Calculated properties

We ran r²SCAN on B on Si's site next to a vacancy of Si in diamond cubic Si (Fd-3m) (in its lowest form at each charge) and found that its lowest principal elastic dipole moment at charge 0 (positive sign: defect expands the lattice) is -23.8 eV, its median of the three elastic dipole tensor eigenvalues for the defect with charge 0 (positive when the crystal tends to expand) is -9.8 eV and its highest principal component of the elastic dipole tensor, P_max (charge state 0, positive for expansion of the host) is -5.2 eV.

We ran HSE06 on r2SCAN geometries on an O atom (bonded to 3 In, 1 Ga and 1 Zn; to 2 In, 1 Ga and 1 Zn without the defect; 3.11 Å from the defect) at an O vacancy holding two H (charge 0; as two H on metals; the missing O was bonded to 1 In, 1 Ga and 2 Zn; nearest metals Ga at 1.9 Å, Zn at 2.1 Å, Zn at 3.1 Å, In at 3.3 Å and In at 3.4 Å) in amorphous InGaZnO4 (cooled at 270 K/ps) (remark: such values missed their lab check; a learned potential made the glass; includes a lasting rearrangement of the glass; the sign means little, as η is near 1) and found that its C_Q (e²qQ/h) of ¹⁷O is 1.29 MHz.

When gaseous AlCl2(dmp) (name: dichloro(3-dimethylaminopropyl)aluminium) is calculated with r2SCAN-D4//ωB97X-D3(BJ) (remark: not checked against measurements; the ion is at best metastable), the vertical detachment energy of the anion is 1.55 eV.

When tricarbonyl(trimethylenemethane)ruthenium adsorbed on a full inhibitor layer of ethanol (bound by EtOH → C2H5O* + ½ H2; 6.7 per nm²), less one molecule per cell, on bare (100) face of TiN (1.78 nm² supercell, gas pressure 10 Pa) is calculated with transition-state theory on r2SCAN+rVV10 (remark: not checked against measurements; with estimated vibrations), the lg θeq for molecular adsorption at 250 °C, with no reactions considered is -8.7.

We ran r2SCAN+rVV10 on adsorbed C₂H₆ on a bare monoclinic ZrO₂ (1̄11) surface (molecular adsorption, coverage 0.75 nm⁻²) and found that its surface deformation energy is 0.02 eV, its adsorbate deformation energy is 0.02 eV, its interaction energy between the distorted adsorbate and distorted surface is -0.45 eV and its nonlocal dispersion component of E_ads is -0.22 eV.

When a surface O atom (bonded to H and Si, and to Sn of the adsorbate; donating an H bond to O; 0.1 Å below the adsorbate-free surface's top heavy atom) beside the adsorbed product of the step Sn-O-H* + Hf(NMe2)4 → Sn-O-Hf(NMe2)3* + HNMe2 (earlier: SnCl4 binds at O-H and loses Cl as HCl, then H2O replaces the grafted group's Cl with OH, releasing HCl (three times)) on α-cristobalite SiO₂(101) slab with single (Q3) silanols at a coverage of 4.9 nm⁻² (0.61 nm⁻² coverage) is calculated with HSE06 ΔSCF on r2SCAN+rVV10 geometries (remark: its lab check passed, but had no case like this; the product may have lower forms), the O 1s core ionization energy (relative to the vacuum level of the surface with no adsorbate, calibrated using one experimental peak) is 539.41 eV and the oxygen 1s core-electron binding energy shift (ΔCEBE) from the same level in the substrate is 1.46 eV.

When a vacancy–hydrogen defect pair (V_Si–Hᵢ) in zinc blende SiGe (F4̄3m) (an ordered alloy, charge -1, spin 1, about C3v symmetry, nucleus: Si with 4 Ge at 2.40 to 2.41 Å, 6.19 Å from the atom with the most spin, mean of 6 alike) is calculated with PBEsol on HSE06 geometries, the integrated spin magnetization in the atom's Voronoi volume is 0.018 electrons.

When the reaction H2O* + O* → 2 OH* on N-terminated ε-TaN(10-11) is calculated with r2SCAN+rVV10//rev-vdW-DF2 (remark: the same calculation in rev-vdW-DF2 missed its lab check), the activation energy relative to the separately adsorbed reactants is 0.46 eV.

We ran ωB97M-V without VV10//ωB97X-D3(BJ) on gaseous MoI2 (name: molybdenum diiodide) and found that its dipole moment μ is 2.75 D.

We ran r2SCAN+rVV10 on the vacancy left by removing a top Cu atom (originally bonded to 3 I) and 1 I on (110)-oriented CuI surface (periodic surface cell, 1.52 nm² in area) (remark: not checked against measurements; includes a rearrangement of the surface; the vacancy's form may be peculiar to r2SCAN+rVV10) and found that its change in energy once the other metal atoms can change sites is -1.11 eV.

When the surface dissociation step CH₃CH(CH₃)NHCCH* + * → CH₃CH(CH₃)NCCH* + H* on Co/Si-terminated CoSi(100) is calculated with r2SCAN+rVV10//rev-vdW-DF2 (remark: not checked against measurements; the slab's lower magnetic state isn't used), the ΔEr (each adsorbed species calculated separately) is 0.01 eV.

We ran r²SCAN on an O atom (neighbours Ga at 1.82 Å (which has 4 O), Ga at 1.86 Å (5 O), Ga at 2.29 Å (5 O); 2.46 Å from the defect) at an O vacancy (charge +1; the missing O was bonded to 3 Ga; nearest metals Ga at 1.7 Å, Ga at 2.0 Å, Ga at 2.8 Å, Ga at 3.1 Å and Ga at 3.4 Å) in amorphous-phase Ga₂O₃ (remark: a learned potential made the glass; it may ionize in a larger cell; this form is never the stable one in HSE06) and found that its l = 0 component of the spin population in the atom's PAW augmentation sphere is 0.008 electrons and its p spin population ρp inside the atom's PAW sphere is 0.037 electrons.

When Hf₀.₅Zr₀.₅O₂ with the monoclinic P21/c structure, Mg acceptors on 3.12% of the cation sublattice, O-site vacancies (1.56%) providing charge compensation (epitaxially strained to the (001) plane of the polar phase at -1% biaxial strain, in its own lowest-energy orientation, single Zr₁₆Hf₁₅MgO₆₃ SQS) is calculated with r2SCAN+rVV10 (remark: not checked against measurements), the energy referenced to the polar Pca21 film is -28.9 meV per formula unit.

When the gas-phase reaction CH3NHCCH → CHCNH + CH3 is calculated with CCSD(T)//PBE0-D3(BJ), the heat of reaction, ΔH, at 298 K is 279.8 kJ mol⁻¹.

When a C atom (bonded to H, N and 2 C; C-N 1.46 Å, C-C 1.52 to 1.53 Å) of gaseous N,N'-diisopropylacetamidine (HiPr-amd) (single molecule in vacuum) is calculated with PBEsol ΔSCF on r2SCAN+rVV10 geometries, the C 1s XPS binding energy on the vacuum scale with single-line experimental calibration is 291.37 eV and the ΔEB(C 1s) relative to C bound to 4 H in CH₄(g) is 0.53 eV.

When Al replacing In, plus added H, near the interface of an amorphous Al₂O₃ layer on amorphous In₃GaZn₂O₈ (a-Al₂O₃ side of interface 1, d = 0.1 Å) is calculated with TASK (remark: one site in one model; one charge is only metastable; the glass itself may hold the carrier; includes a wider rearrangement of the stack; the same calculation in HSE06 missed its lab check), the trap energy ET − EV for the +1/-1 transition, with respect to the a-In₃GaZn₂O₈ valence band is 2.51 eV.